AlAs (space group F4̄3m), Mn_Al substitutional defect at a 30° Shockley partial with Al core, Burgers vector 1/6⟨112⟩, line along ⟨110⟩, glide plane (111), core structure: glide set, with its core atoms paired along the line, one defect per 16.1 Å of line / dielectric-dependent r2SCAN hybrid on r2SCAN geometries (remark: the same calculation in r2SCAN missed its lab check in Si; includes the potential of a charged line, which depends on the cell) / defect–dislocation binding energy at midgap EF, q = +1 at the core and q = -1 in the bulk, positive for attraction: 0.58 eV
Zr (space group P6₃/mmc), Mo_Zr at the prismatic ⟨a⟩ edge dislocation, Burgers vector 1/3⟨11-20⟩, line along [0001], glide plane (1-100), one defect per 10.2 Å of line / RPBE on PBEsol geometries (remark: the same calculation in r2SCAN missed its lab check in other metals) / defect–dislocation binding energy, positive for attraction: 1.10 eV
InP (space group F4̄3m), Ga_In substitutional defect at a 90° Shockley partial with In core, Burgers vector 1/6⟨112⟩, line along ⟨110⟩, glide plane (111), core structure: glide set, with the double-period reconstruction, one defect per 16.7 Å of line / HSE06 on r2SCAN geometries (remark: the same calculation in r2SCAN missed its lab check in Si) / binding energy to the dislocation in charge state 0 (positive = attractive): 0.17 eV
SiC (space group F-43m), Mg on Si's site at the Si core of the Lomer edge dislocation, Burgers vector 1/2⟨110⟩, line along ⟨110⟩, glide plane (001), core structure: 5/7 ring, one defect per 12.3 Å of line / dielectric-dependent r2SCAN hybrid on r2SCAN geometries (remark: the same calculation in r2SCAN missed its lab check in Si; the crystal between the cell's cores is strongly sheared) / binding energy to the dislocation in charge state -1 (positive = attractive): 1.97 eV
ZnSe (space group F-43m), Zn vacancy at the Zn core of the 30° Shockley partial, Burgers vector 1/6⟨112⟩, line along ⟨110⟩, glide plane (111), core structure: glide set, unreconstructed, one defect per 16.0 Å of line / dielectric-dependent r2SCAN hybrid on r2SCAN geometries (remark: the same calculation in r2SCAN missed its lab check in Si; includes the potential of a charged line, which depends on the cell) / binding energy to the dislocation in charge state -2 (positive = attractive): 1.83 eV
GaP (space group F4̄3m), substitutional Te on the P site at the Ga core of the Lomer edge dislocation, Burgers vector 1/2⟨110⟩, line along ⟨110⟩, glide plane (001), core structure: 5/7 ring, one defect per 15.4 Å of line / HSE06 on r2SCAN geometries (remark: the same calculation in r2SCAN missed its lab check in Si; includes the potential of a charged line, which depends on the cell; the crystal between the cell's cores is strongly sheared) / defect–dislocation binding energy at EF = EV + 0.5 eV, positive for attraction: 1.27 eV / defect–dislocation binding energy at EF = EV + 1.59 eV, positive for attraction: 1.27 eV
AlN (space group P6₃mc), Be interstitial at an a-type TED, Burgers vector 1/3⟨11-20⟩, line along [0001], glide plane (1-100), core structure: 4 ring, one defect per 10.0 Å of line / HSE06 on r2SCAN geometries (remark: the same calculation in r2SCAN missed its lab check in Si; the clean core has a lower form, which was corrected for) / defect–dislocation binding energy at midgap EF, q = 0 at the core and q = +2 in the bulk, positive for attraction: 4.07 eV / binding energy to the dislocation in charge state +2 (positive = attractive): 2.47 eV / binding energy to the dislocation in charge state +1 (positive = attractive): 4.20 eV / binding energy to the dislocation in charge state 0 (positive = attractive): 6.48 eV
GaAs (space group F-43m), interstitial Ni at the As core of the perfect 60° dislocation, Burgers vector 1/2⟨110⟩, line along ⟨110⟩, glide plane (111), core structure: glide set, with a 5/7 ring and a single period, one defect per 16.0 Å of line / HSE06 on r2SCAN geometries (remark: the same calculation in r2SCAN missed its lab check in Si) / defect–dislocation binding energy at EF = EV + 0.17 eV, positive for attraction: 1.24 eV / defect–dislocation binding energy at EF = EV + 1.08 eV, positive for attraction: 1.17 eV
Si (space group Fd3̄m), interstitial He at the perfect screw dislocation, Burgers vector 1/2⟨110⟩, line along ⟨110⟩, core structure: glide set, reconstructed with a double period, one defect per 15.4 Å of line / r2SCAN meta-GGA (remark: this method missed its lab check; the clean core has a lower form, which was corrected for) / defect–dislocation binding energy at EF = EV + 0.21 eV, positive for attraction: 0.65 eV / defect–dislocation binding energy at EF = EV + 0.57 eV, positive for attraction: 0.65 eV
GaSb (space group F4̄3m), C_Sb substitutional defect at a 30° Shockley partial with Ga core, Burgers vector 1/6⟨112⟩, line along ⟨110⟩, glide plane (111), core structure: glide set, with its core atoms paired along the line, one defect per 17.3 Å of line / HSE06 on r2SCAN geometries (remark: the same calculation in r2SCAN missed its lab check in Si; includes the potential of a charged line, which depends on the cell; an electronic state is unsure) / binding energy to the dislocation in charge state -1 (positive = attractive): 0.30 eV
Nb (space group Im3̄m), interstitial boron atom at the 1/2⟨111⟩ screw dislocation, Burgers vector 1/2⟨111⟩, line along ⟨111⟩, one defect per 8.5 Å of line / GGA-PBEsol (remark: the same calculation in r2SCAN missed its lab check in other metals) / defect–dislocation binding energy, positive for attraction: 0.58 eV
BAs (space group F4̄3m), Cd_B substitutional defect at a 30° Shockley partial with As core, Burgers vector 1/6⟨112⟩, line along ⟨110⟩, glide plane (111), core structure: glide set, with its core atoms paired along the line, one defect per 13.5 Å of line / HSE06 on r2SCAN geometries (remark: the same calculation in r2SCAN missed its lab check in Si) / binding energy to the dislocation in charge state 0 (positive = attractive): 1.67 eV
GaN (space group P6₃mc), Ni interstitial at an a-type TED, Burgers vector 1/3⟨11-20⟩, line along [0001], glide plane (1-100), core structure: 5/7 ring, one defect per 10.4 Å of line / HSE06 on r2SCAN geometries (remark: the same calculation in r2SCAN missed its lab check in Si) / binding energy to the dislocation in charge state +1 (positive = attractive): 3.77 eV / binding energy to the dislocation in charge state 0 (positive = attractive): 4.57 eV
C (space group Fd-3m), Al on C's site at the Lomer edge dislocation, Burgers vector 1/2⟨110⟩, line along ⟨110⟩, glide plane (001), core structure: 5/7 ring, one defect per 10.1 Å of line / r2SCAN meta-GGA (remark: this method missed its lab check in Si; the crystal between the cell's cores is strongly sheared) / binding energy to the dislocation in charge state -1 (positive = attractive): 6.00 eV / binding energy to the dislocation in charge state 0 (positive = attractive): 6.00 eV
Ag (space group Fm-3m), Hf on Ag's site at the 1/2⟨110⟩ edge dislocation, Burgers vector 1/2⟨110⟩, line along ⟨112⟩, glide plane (111), one defect per 9.9 Å of line / r2SCAN on PBEsol geometries (remark: this method missed its lab check) / defect–dislocation binding energy, positive for attraction: 0.05 eV
W (space group Im3̄m), substitutional Au (W site) at the 1/2⟨111⟩ dislocation of edge character, Burgers vector 1/2⟨111⟩, line along ⟨112⟩, glide plane (110), one defect per 7.7 Å of line / GGA-PBEsol (remark: the same calculation in r2SCAN missed its lab check) / defect–dislocation binding energy, positive for attraction: 1.42 eV